Computed values

Calculations on lanthanum incorporated on the strontium sublattice in triclinic SrY2Si3O10 [P-1] (at the defect's most favorable μ limit) with r2SCAN with HSE06 band edges (remark: further charges may be stable) yield a formation energy in the +1 charge state with the Fermi level at the valence band maximum of -4.13 eV and a formation energy in the -1 charge state with the Fermi level at the valence band maximum of 7.72 eV.